First-principles data

the reaction MoO2Cl2* → MoO2Cl* + Cl* on Mo(110) precovered with 10.7 O per nm², 1.12 nm² cell
functional: rev-vdW-DF2
remark: this method missed its lab check on clean surfaces' barriers; the layer rearranges into a higher form than its reference, and a lower one may exist; an adsorbed state may be short-lived; it may split as it lands; the layer has a lower arrangement that the search missed; the barrier may be far too high, as the path may not begin at the reactant's lowest pose; no saddle was found on the path
top of the proposed energy profile, referenced to the adsorbed reactant: 0.83 eV

reaction Ni(CH3N(CH3)CH2C(CH3)O)* → Ni* + CH3N(CH3)CH2C(CH3)O* on Ni-terminated δ-Ni2Si(100) (axes b < a < c)
functional: optB88-vdW//rev-vdW-DF2
remark: the same calculation in rev-vdW-DF2 missed its lab check; no saddle, as the path falls straight to the products
top of the proposed energy profile, referenced to the adsorbed reactant: 0.35 eV

splitting of adsorbed MoO2I into adsorbed MoOI and one oxygen adatom on the silicon-terminated (10-11) plane of hexagonal MoSi2
functional: RPBE//rev-vdW-DF2
remark: no saddle, as the path falls straight to the products
top of the proposed energy profile, referenced to the adsorbed reactant: 0.97 eV

the reaction SiN(CH3)2* → N(CH3)2* + Si* on Co/Si-terminated CoSi(100)
functional: RPBE//rev-vdW-DF2
remark: no saddle was found on the path
top of the proposed energy profile, referenced to the adsorbed reactant: 0.28 eV

the reaction Ir(cyclo[C(CHCH3)CHCHCHCH])(cod)* → Ir(cod)* + cyclo[C(CHCH3)CHCHCHCH]* on Si-terminated IrSi(011) (axes b < a < c), cod: 1,5-cyclooctadiene
functional: rev-vdW-DF2
remark: this method missed its lab check; no saddle was found on the path
top of the proposed energy profile, referenced to the adsorbed reactant: 0.30 eV

reaction Al(EtCp)Cl* → AlCl* + (EtCp)* on Al-terminated RuAl(100)
functional: rev-vdW-DF2
remark: this method missed its lab check; no saddle, and the path may rise further
top of the proposed energy profile, referenced to the adsorbed reactant: 0.28 eV

the reaction TiHCpCl2* → TiCpCl2* + H* on Al-terminated γ-TiAl(110)
functional: r2SCAN+rVV10//rev-vdW-DF2
remark: the same calculation in rev-vdW-DF2 missed its lab check; the energy of spin polarization is rev-vdW-DF2's; no saddle was found on the path; the slab's lower magnetic state isn't used
top of the proposed energy profile, referenced to the adsorbed reactant: 0.01 eV

elementary step cyclo[CH(SiH3)CHCHCHCH]* → cyclo[CH(SiH2)CHCHCHCH]* + H* on the Ni/Si-terminated NiSi(111) surface
functional: rev-vdW-DF2
remark: this method missed its lab check; no saddle, as the path falls straight to the products
top of the proposed energy profile, referenced to the adsorbed reactant: 0.35 eV
barrier along the proposed path, relative to the gas-phase reactant: -1.45 eV

the reaction AlH(acac)* → Al(acac)* + H* on Ir(111), acac: acetylacetonate
functional: RPBE//rev-vdW-DF2
remark: a stray imaginary mode, so a lower structure may lie near; no saddle was found on the path
top of the proposed energy profile, referenced to the adsorbed reactant: 0.14 eV

surface reaction Rh(CH2CHCH2)(CO)_ads → Rh(CO)_ads + CH2CHCH2_ads over Rh(211)
functional: RPBE//rev-vdW-DF2
remark: no saddle, and the path may rise further; the top lies below the separated reactants or products
top of the proposed energy profile, referenced to the adsorbed reactant: -0.03 eV

SiHBr2(ads) → SiHBr(ads) + Br(ads) on Si-terminated TaSi2(10-12)
functional: r2SCAN+rVV10//rev-vdW-DF2
remark: the same calculation in rev-vdW-DF2 missed its lab check; no saddle was found on the path
top of the proposed energy profile, referenced to the adsorbed reactant: 0.10 eV

the reaction Co(CH3C(CH2)CH3)(tmeda)Cl* → Co(tmeda)Cl* + CH3C(CH2)CH3* on Al/Co-terminated CoAl(110), tmeda: tetramethylethylenediamine
functional: optB88-vdW//rev-vdW-DF2
remark: the same calculation in rev-vdW-DF2 missed its lab check; a bond is so stretched that an adsorbate may be little more than its pieces; the barrier may be far too high, as the path may not begin at the reactant's lowest pose; no saddle, as the path falls straight to the products; further bonds break past the saddle
top of the proposed energy profile, referenced to the adsorbed reactant: 0.19 eV